When an O atom (neighbours Ga at 1.82 Å (which has 4 O), In at 2.13 Å (5 O), In at 2.34 Å (6 O); 3.25 Å from the defect) at an O vacancy holding two H (charge 0; as two H on metals; the missing O was bonded to 2 In and 1 Ga; nearest metals Ga at 1.9 Å, In at 2.1 Å, In at 2.2 Å, Ga at 3.6 Å and In at 3.7 Å) in amorphous oxide of In and Ga in the atomic ratio 1:1 is calculated with LAK ΔSCF on r²SCAN geometries (remark: not checked against measurements; a learned potential made the glass), the oxygen 1s core-level binding energy minus its mean value in the film without defects is -0.34 eV.

When an O atom (neighbours In at 2.05 Å (which has 5 O), In at 2.08 Å (5 O), Zn at 2.14 Å (5 O)) in amorphous InGaZnO4 (cooled at 270 K/ps) (defect-free, quenched sample 4) is calculated with HSE06 ΔSCF on r²SCAN geometries (remark: not checked against measurements; a learned potential made the glass), the oxygen 1s core-level binding energy minus its mean value in the film without defects is -0.77 eV.

When an O atom (of a hydroxyl; neighbours Zn at 2.03 Å (which has 5 O), Zn at 2.10 Å (4 O), In at 2.23 Å (5 O); H at 0.976 Å; 0.98 Å from the defect) at interstitial H (charge +1; as a hydroxyl; nearest metals Zn at 2.5 Å, Zn at 2.6 Å, In at 2.8 Å, Zn at 2.9 Å and Zn at 3.0 Å) in a-InGaZnO (In:Ga:Zn = 2:1:2) is calculated with LAK ΔSCF on r²SCAN geometries (remark: a learned potential made the glass; without the cell's charged background, about 0.2 eV higher per unit of positive charge), the oxygen 1s core-level binding energy minus its mean value in the film without defects is 2.59 eV.

When an O atom (neighbours In at 2.12 Å (which has 6 O), In at 2.19 Å (5 O), In at 2.20 Å (6 O), In at 2.25 Å (6 O)) in a-InGaZnO (In:Ga:Zn = 3:1:1) (defect-free, quenched sample 3) is calculated with r²SCAN ΔSCF (remark: not checked against measurements; a learned potential made the glass), the oxygen 1s core-level binding energy minus its mean value in the film without defects is -0.03 eV.

When an added O atom (bonded to 2 Hf at 2.03 to 2.17 Å and 2 Ti at 2.07 to 2.51 Å; 2.0 Å into the monoclinic HfO2(010) from the electrode's outer plane) at interstitial O (2.0 Å into the monoclinic HfO2(010) from the electrode's outer plane) in a stack of monoclinic HfO2(010) between TiN(001) electrodes with 3.7 more O per nm² is calculated with r²SCAN ΔSCF (remark: atoms' shifts narrowly missed their lab check; one small model of the interface; includes a wider rearrangement of the stack; the shift's zero is unsure by a few tenths of an eV), the O 1s core-level shift relative to the mean binding energy 3 to 5.5 Å from the metal in defect-free monoclinic HfO2(010) is -0.71 eV.

We ran r²SCAN ΔSCF on an O atom (neighbours Ga at 1.88 Å (which has 3 O), Ga at 1.92 Å (5 O), Zn at 1.99 Å (4 O); 1.79 Å from the defect) at an O vacancy holding one H (charge -1; as H on metal; the missing O was bonded to 2 Ga and 2 Zn; nearest metals Ga at 1.3 Å, Zn at 1.8 Å, Zn at 2.1 Å, Zn at 3.2 Å and Zn at 3.4 Å) in amorphous oxide of Ga and Zn in the atomic ratio 1:1 (remark: not checked against measurements; a learned potential made the glass; metals trap two of the electrons, and in HSE06 such forms are almost never as stable as charge +1; without the cell's charged background, about 0.2 eV higher per unit of positive charge) and found that its oxygen 1s core-level binding energy minus its mean value in the film without defects is -1.19 eV.

We ran PBEsol ΔSCF on r²SCAN geometries on a sulfur-for-oxygen substitution next to the zinc self-interstitial in B4 ZnO (charge +2, atom: O with 5 Zn at 2.01 to 2.13 Å, 2.0 Å from the defect) (remark: such values missed their lab check) and found that its EB(O 1s) − EB(O 1s, perfect crystal) is 1.10 eV.

We ran PBEsol ΔSCF on r²SCAN+rVV10 geometries on an O atom (in C5H8O2; bonded to H and C; donating an H bond to O) of reacted acetylacetone (enol) (turned into C6H11O2 (with CH3 from the slab, on Si)) on α-cristobalite SiO2(101) surface with 4.9 Si-CH3 groups per nm² (coverage 0.61 per nm²) (remark: not checked against measurements; other products may be lower) and found that its core-level O 1s binding-energy shift (relative to O bonded to H and C in gaseous Hacac) is -0.99 eV.

We ran PBEsol ΔSCF on r²SCAN+rVV10 geometries on an O atom (bonded to 2 Si and Ni of the surface) of reacted O3 (split into O (on Si) and 2 × O (on Ni and Si)) on bare NiSi(010), in the setting Pnma, whose b is the shortest axis (coverage 0.89 per nm²) (remark: not checked against measurements; the thin slab distorts; the surface is metastable, as it has a lower form; other products may be lower) and found that its core-level O 1s binding-energy shift (relative to O bonded to 2 O in gaseous O3, after adding the adsorbate-free surface's work function) is -11.32 eV.

We ran PBEsol ΔSCF on r²SCAN geometries on a tantalum-for-tin substitution in cassiterite (SnO2) (charge +1, atom: O with 1 Ta at 2.00 Å and 2 Sn at 2.11 to 2.12 Å, 2.0 Å from the defect) (remark: such values missed their lab check) and found that its EB(O 1s) − EB(O 1s, perfect crystal) is 0.51 eV.

When an O atom (bonded to H and C, and to Ir of the surface; donating an H bond to O) of intact adsorbed EtOH on Ir(111) with one fcc-bound O atom per four top-layer Ir atoms (2×2 periodicity) (coverage 0.98 per nm²) is calculated with RPBE ΔSCF on r²SCAN+rVV10 geometries (remark: not checked against measurements), the core-level O 1s binding-energy shift (relative to O bonded to H and C in gaseous EtOH, after adding the adsorbate-free surface's work function) is -0.54 eV.

When interstitial H next to interstitial O in monoclinic HfO2 in P21/c (charge -1, atom: O with 1 H at 0.97 Å, 3 Hf at 2.17 to 2.37 Å and 6 O at 2.29 to 2.61 Å, part of the defect) is calculated with PBEsol ΔSCF on r²SCAN geometries (remark: such values missed their lab check), the O 1s BE shift referenced to the mean over O sites in the pristine host is 0.64 eV.

When an O atom (bonded to 2 Si at 1.62 to 1.64 Å with an angle of 142°; 2.6 Å into the amorphous SiO2 from the Si/SiO2 interface at the channel's lower face) in a stack of Hf0.5Zr0.5O2/SiO2/(001) Si heterostructure is calculated with PBEsol ΔSCF on HSE06 geometries (remark: atoms' shifts narrowly missed their lab check; one small model of the interface), the O 1s core-level shift relative to the mean binding energy inside the amorphous SiO2 on the channel's top face is -0.30 eV, the initial-state contribution to the O 1s core-level shift relative to the mean line position inside the amorphous SiO2 on the upper face of the channel is -0.23 eV and the final-state contribution to the O 1s core-level shift relative to the mean line inside the amorphous SiO2 on the upper face of the channel is -0.07 eV.

We ran PBEsol ΔSCF on HSE06 geometries on an O atom (bonded to 3 Hf at 2.03 to 2.24 Å; 2.2 Å from the defect's centre; 2.9 Å into the monoclinic HfO2 from the interface) at an O vacancy (charge +2; 1.8 Å into the monoclinic HfO2 from the interface) in a stack of amorphous SiO2 with a monoclinic HfO2(001) overlayer (remark: atoms' shifts narrowly missed their lab check; one small model of the interface; atoms move off their sites) and found that its defect-induced shift in the O 1s binding energy of the same atom is 0.70 eV, its initial-state term of ΔEB(O 1s) relative to the same atom in the defect-free model is 0.82 eV and its final-state contribution to the O 1s core-level shift relative to the same atom without the defect is -0.12 eV.

We ran r²SCAN ΔSCF on HSE06 geometries on an O atom (bonded to 2 Si at 1.62 Å with an angle of 132°; 3.2 Å from the defect's centre; 4.8 Å into the amorphous SiO2 from the interface) at interstitial H (charge -1; 3.8 Å into the amorphous SiO2 from the interface) in a stack of structural model 2 of SiO2 on (001)-oriented Si (remark: atoms' shifts narrowly missed their lab check; one small model of the interface) and found that its defect-induced shift in the O 1s binding energy of the same atom is -0.51 eV.

We ran HSE06 ΔSCF on r²SCAN geometries on an oxygen vacancy next to hydrogen in an interstitial position in monoclinic Ga2O3 (charge +1, on the O site with 3 Ga at 1.84 to 1.94 Å, atom: O with 4 Ga at 1.92 to 2.08 Å, 2.5 Å from the defect) (remark: such values missed their lab check; the H fills the vacancy) and found that its O 1s core-level shift relative to the same site in the perfect crystal is 0.73 eV and its O 1s BE shift referenced to the mean over O sites in the pristine host is 0.83 eV.

We ran HSE06 ΔSCF on an O atom (bonded to 3 Al at 1.78 to 1.84 Å; 5.0 Å into the amorphous Al2O3 from the interface) in a stack of a-Al2O3 on ZnO(11-20) (remark: atoms' shifts narrowly missed their lab check; one small model of the interface; includes this model's interface dipole) and found that its O 1s chemical shift from the average binding energy in the bulk-like region of the ZnO is 0.02 eV.

We ran HSE06 ΔSCF on an O atom (bonded to 1 Si at 1.60 Å and 1 Al at 1.71 Å with an angle of 119°; 3.6 Å from the defect's centre; 1.1 Å into the amorphous SiO2 from the interface) at interstitial H (charge -1; 1.5 Å into the amorphous Al2O3 from the interface) in a stack of amorphous Al2O3 on an amorphous SiO2 substrate (remark: atoms' shifts narrowly missed their lab check; one small model of the interface) and found that its defect-induced shift in the O 1s binding energy of the same atom is -0.61 eV.

When an O atom (in O4Ru; bonded to Ru) of reacted RuO4 (split into O3Ru (on Mo) and O (on Mo)) on Mo(110) surface with a 1/2 ML (2×1) oxygen overlayer in threefold sites (coverage 0.89 per nm²) is calculated with r²SCAN ΔSCF on r²SCAN+rVV10 geometries (remark: not checked against measurements; other products may be lower), the O 1s BE shift (after adding the work function of the surface without adsorbates, reference: O attached to Ru in RuO4 vapor) is -4.81 eV, the O 1s CLS in the initial-state approximation, relative to O bonded to Ru in gas-phase RuO4, after addition of the adsorbate-free slab's work function is -1.21 eV and the core-hole screening part of the O 1s CLS relative to O bonded to Ru in an isolated RuO4 molecule, with the pre-adsorption surface work function added to the binding energy is -3.60 eV.

When an O atom (neighbours Ga at 1.82 Å (which has 4 O), Ga at 2.06 Å (5 O), Zn at 2.06 Å (4 O), In at 2.25 Å (6 O)) in a-InGaZnO (In:Ga:Zn = 2:2:1) (defect-free, quenched sample 7) is calculated with r²SCAN ΔSCF (remark: not checked against measurements; a learned potential made the glass), the oxygen 1s core-level binding energy minus its mean value in the film without defects is 0.34 eV.

When an O atom (bonded to 1 H at 0.96 Å and 2 Al at 1.89 to 1.99 Å; bonded to the added H; 2.6 Å into the amorphous Al2O3 from the interface) at interstitial H (charge +1; 1.9 Å into the amorphous Al2O3 from the interface) in a stack of amorphous HfO2 on an amorphous Al2O3 substrate is calculated with r²SCAN ΔSCF on HSE06 geometries (remark: atoms' shifts narrowly missed their lab check; one small model of the interface; the band offset between the layers probably has the wrong sign), the O 1s core-level shift with respect to the mean binding energy in the interior of a-HfO2 without the defect is 3.31 eV.

When an O atom (of a hydroxyl; neighbours Zn at 1.94 Å (which has 4 O), Zn at 2.10 Å (5 O), In at 2.21 Å (5 O); H at 1.060 Å; 1.06 Å from the defect) at interstitial H (charge -1; as a hydroxyl; nearest metals Zn at 2.1 Å, Zn at 2.3 Å, Ga at 2.3 Å, In at 2.7 Å and In at 3.0 Å) in a-InGaZnO (In:Ga:Zn = 2:1:1) is calculated with HSE06 ΔSCF on r²SCAN geometries (remark: a learned potential made the glass; it may ionize in a larger cell; metals trap two of the electrons, and in HSE06 such forms are almost never as stable as charge +1; without the cell's charged background, about 0.2 eV higher per unit of positive charge), the oxygen 1s core-level binding energy minus its mean value in the film without defects is 0.00 eV.

We ran r²SCAN ΔSCF on r²SCAN+rVV10 geometries on an O atom (in C12H27HfO3; bonded to C and Hf; accepting an H bond from O; O-C 1.41 Å, O-Hf 2.01 Å) of the adsorbed product of the step O-H* + Hf(OtBu)4 → O-Hf(OtBu)3* + tBuOH on hydroxyl-covered (0001) face of alpha-Al2O3 bearing 15.3 bridged OH groups per square nanometre (coverage 0.73 per nm²) (remark: not checked against measurements; the product may have lower forms) and found that its core-level O 1s binding-energy shift (relative to O bonded to C and Hf in gaseous Hf(OtBu)4) is -1.88 eV, its initial-state part of the O 1s shift (relative to O bonded to C and Hf in gaseous Hf(OtBu)4) is -1.15 eV and its final-state (screening) part of the O 1s shift (relative to O bonded to C and Hf in gaseous Hf(OtBu)4) is -0.73 eV.

We ran PBEsol ΔSCF on HSE06 geometries on an O atom (bonded to 3 Al at 1.80 to 2.04 Å and 1 In at 2.15 Å; 4.6 Å from the defect's centre; 1.4 Å into the amorphous Al2O3 from the interface) at an O vacancy (charge +2; 4.5 Å into the amorphous Al2O3 from the interface) in a stack of Al2O3 on In0.5Ga0.5As(001) (cation-term.) (remark: atoms' shifts narrowly missed their lab check; one small model of the interface; the alloy is an ordered stand-in) and found that its O 1s core-level shift with respect to the mean binding energy in the interior of a-Al2O3 without the defect is 0.67 eV, its O 1s initial-state shift with respect to the average binding energy in the interior of the amorphous Al2O3 without the defect is 1.52 eV and its final-state term in ΔEB(O 1s), taking the interior mean of the defect-free amorphous Al2O3 as zero is -0.85 eV.

We ran HSE06 ΔSCF on r²SCAN geometries on an O atom (neighbours Ga at 1.85 Å (which has 4 O), Ga at 1.85 Å (4 O), Zn at 2.02 Å (3 O); 3.46 Å from the defect) at an O vacancy (charge 0; the missing O was bonded to 1 Ga and 2 Zn; nearest metals Ga at 1.5 Å, Zn at 1.6 Å, Zn at 2.6 Å, Ga at 2.9 Å and Zn at 3.7 Å) in a-InGaZnO (In:Ga:Zn = 1:3:6) (remark: not checked against measurements; a learned potential made the glass; includes a lasting rearrangement of the glass) and found that its oxygen 1s core-level binding energy minus its mean value in the film without defects is -0.21 eV.

When a gold-for-indium substitution in bixbyite In2O3 in Ia-3, No. 206 (charge +2, on the In site with 6 O at 2.18 Å, atom: O with 1 Au at 2.03 Å and 3 In at 2.23 to 2.29 Å, 2.0 Å from the defect) is calculated with PBEsol ΔSCF on r²SCAN geometries (remark: such values missed their lab check), the EB(O 1s) − EB(O 1s, perfect crystal) is 1.30 eV.

When an O atom (of a hydroxyl; neighbours Zn at 1.95 Å (which has 4 O), Zn at 1.99 Å (4 O), Zn at 2.04 Å (4 O); H at 1.030 Å; 1.03 Å from the defect) at interstitial H (charge +1; as a hydroxyl; nearest metals Zn at 2.4 Å, Zn at 2.6 Å, Zn at 2.6 Å, Zn at 2.6 Å and Zn at 2.7 Å) in amorphous oxide of In and Zn in the atomic ratio 1:2 is calculated with r²SCAN ΔSCF (remark: a learned potential made the glass; the structure isn't a minimum in HSE06; without the cell's charged background, about 0.2 eV higher per unit of positive charge), the oxygen 1s core-level binding energy minus its mean value in the film without defects is 1.37 eV.

We ran PBEsol ΔSCF on HSE06 geometries on an O atom (bonded to 1 Si at 1.61 Å and 1 Zr at 2.06 Å with an angle of 122°; 2.5 Å from the defect's centre; 0.5 Å into the amorphous SiO2 from the interface) at an O vacancy (charge -2; 1.8 Å into the orthorhombic Hf0.5Zr0.5O2 from the interface) in a stack of o-Hf0.5Zr0.5O2(100) on a-SiO2 (remark: atoms' shifts narrowly missed their lab check; one small model of the interface; the alloy is an ordered stand-in; includes this model's interface dipole) and found that its core-level O 1s binding-energy shift (relative to the mean line inside the orthorhombic Hf0.5Zr0.5O2 without the defect) is -0.78 eV, its initial-state part of the O 1s shift (relative to the mean line inside the orthorhombic Hf0.5Zr0.5O2 without the defect) is -1.26 eV and its final-state term of ΔEB(O 1s) relative to the mean EB inside defect-free orthorhombic Hf0.5Zr0.5O2 is 0.48 eV.

We ran LAK ΔSCF on r²SCAN geometries on an O atom (neighbours Ga at 1.83 Å (which has 4 O), Ga at 1.84 Å (4 O), In at 2.21 Å (6 O)) in amorphous In-Ga-Zn oxide (In:Ga:Zn = 1:1:2) (defect-free, quenched sample 1) (remark: not checked against measurements; a learned potential made the glass) and found that its oxygen 1s core-level binding energy minus its mean value in the film without defects is 0.49 eV.

When an O atom (bonded to 1 Si at 1.63 Å and 1 Ti at 1.89 Å with an angle of 103°; 3.0 Å from the defect's centre; 2.1 Å into the amorphous SiO2 from the electrode's outer plane) at C on O's site (2.7 Å into the amorphous SiO2 from the electrode's outer plane) in a stack of amorphous SiO2 between TiN(001) electrodes with 1.7 more O per nm² is calculated with r²SCAN ΔSCF (remark: atoms' shifts narrowly missed their lab check; one small model of the interface; atoms move off their sites), the defect-induced shift in the O 1s binding energy of the same atom is -2.29 eV.

When an O atom (in C8H10O2Ru; bonded to C, and to Ti of the surface; O-C 1.19 Å, O-surface Ti 2.24 Å) of the adsorbed product of the step Ru(dmbd)(CO)3 → Ru(dmbd)(CO)2* + CO* (dmbd = 2,3-dimethylbutadiene) on clean TiN(100) (coverage 0.86 per nm²) is calculated with RPBE ΔSCF on r²SCAN+rVV10 geometries (remark: not checked against measurements; the product may have lower forms), the O 1s core-level shift relative to O bonded to C in gas-phase Ru(dmbd)(CO)3, with the work function of the adsorbate-free surface added is -3.53 eV.

When an O atom (neighbours Ga at 1.88 Å (which has 5 O), In at 2.13 Å (4 O), In at 2.15 Å (7 O); 3.18 Å from the defect) at interstitial H (charge -1; as H on metal; nearest metals In at 1.8 Å, In at 2.0 Å, Ga at 3.3 Å, Ga at 3.4 Å and Ga at 3.5 Å) in amorphous oxide of In and Ga in the atomic ratio 3:1 is calculated with r²SCAN ΔSCF (remark: not checked against measurements; a learned potential made the glass; usually not the lowest form at this charge; includes a lasting rearrangement of the glass; without the cell's charged background, about 0.2 eV higher per unit of positive charge), the oxygen 1s core-level binding energy minus its mean value in the film without defects is -0.47 eV.